{"compound": "tetragonal AlBePd2", "space_group": "No. 123", "method": "r²SCAN", "mass per unit volume [g/cm3]": 8.12, "ΔE vs. competing phases [meV/atom]": 47, "cohesive energy per atom [eV atom⁻¹]": 4.60, "DOS at the Fermi level [per eV per atom]": 0.36}
{"compound": "orthorhombic NiGeS", "space_group": "No. 29", "method": "r²SCAN", "mass per unit volume [g/cm3]": 6.11, "ΔE vs. competing phases [meV/atom]": -47, "cohesive energy per atom [eV atom⁻¹]": 4.24}
{"compound": "orthorhombic Fe3Mn2B4", "space_group": "No. 71", "method": "r²SCAN", "mass per unit volume [g/cm3]": 6.60, "ΔE vs. competing phases [meV/atom]": 45, "cohesive energy per atom [eV atom⁻¹]": 5.34, "DOS at the Fermi level [per eV per atom]": 0.33}
{"compound": "Pt2SbTe", "space_group": "R3m", "method": "r2SCAN+rVV10", "mass per unit volume [g/cm3]": 11.83, "ΔE vs. competing phases [meV/atom]": 78, "cohesive energy per atom [eV atom⁻¹]": 4.71, "DOS at the Fermi level [per eV per atom]": 0.41}
{"compound": "B2 NiAl", "space_group": "Pm-3m", "experimental value": "density 5.86 g/cm³", "method": "r²SCAN", "mass per unit volume [g/cm3]": 6.06, "ΔE vs. competing phases [meV/atom]": -57, "cohesive energy per atom [eV atom⁻¹]": 4.80, "DOS at the Fermi level [per eV per atom]": 0.39}
{"compound": "rhombohedral HfMgLiH5", "space_group": "No. 160", "method": "r²SCAN", "mass per unit volume [g/cm3]": 4.82, "ΔE vs. competing phases [meV/atom]": 55, "cohesive energy per atom [eV atom⁻¹]": 3.04, "DOS at the Fermi level [per eV per atom]": 0.09}
{"compound": "NaTaW2S6", "space_group": "P-62m", "method": "r²SCAN", "mass per unit volume [g/cm3]": 6.22, "ΔE vs. competing phases [meV/atom]": -42, "cohesive energy per atom [eV atom⁻¹]": 5.41}
{"compound": "SbSeBr", "space_group": "C2/m", "system": "no spin", "experimental value": "SbSeBr (Pnma): density 5.57 g/cm³ (298 K, X-ray)", "method": "r2SCAN+rVV10", "mass per unit volume [g/cm3]": 5.36, "cohesive energy per atom [eV atom⁻¹]": 2.81}
{"compound": "tetragonal Na2CsBP2", "space_group": "No. 139", "method": "rev-vdW-DF2", "mass per unit volume [g/cm3]": 2.58, "ΔE vs. competing phases [meV/atom]": 2}
{"compound": "orthorhombic InHgNb3Ti3", "space_group": "No. 25", "method": "r²SCAN", "mass per unit volume [g/cm3]": 8.36, "ΔE vs. competing phases [meV/atom]": 22, "DOS at the Fermi level [per eV per atom]": 0.90}
{"compound": "rhombohedral Ti2CaSrO6", "space_group": "No. 146", "system": "spin-paired calculation", "method": "r2SCAN+rVV10", "mass per unit volume [g/cm3]": 4.59, "cohesive energy per atom [eV atom⁻¹]": 6.61}
{"compound": "monoclinic PdZn2Br6", "space_group": "No. 5", "method": "r2SCAN+rVV10", "mass per unit volume [g/cm3]": 4.61, "ΔE vs. competing phases [meV/atom]": 76, "cohesive energy per atom [eV atom⁻¹]": 2.59}
{"compound": "hexagonal HfBr3", "space_group": "No. 193", "method": "r2SCAN+rVV10", "mass per unit volume [g/cm3]": 5.82}
{"compound": "rhombohedral ZrAl4N5", "space_group": "No. 160", "method": "r²SCAN", "mass per unit volume [g/cm3]": 4.11, "ΔE vs. competing phases [meV/atom]": 87, "cohesive energy per atom [eV atom⁻¹]": 6.00, "DOS at the Fermi level [per eV per atom]": 0.04}
{"compound": "LiReN2", "space_group": "R3m", "method": "r²SCAN", "mass per unit volume [g/cm3]": 9.98, "ΔE vs. competing phases [meV/atom]": -235, "cohesive energy per atom [eV atom⁻¹]": 5.34}
{"compound": "TiIrGa", "space_group": "Pnma", "method": "GGA-PBE", "mass per unit volume [g/cm3]": 10.76, "ΔE vs. competing phases [meV/atom]": -8, "cohesive energy per atom [eV atom⁻¹]": 5.73, "DOS at the Fermi level [per eV per atom]": 0.55}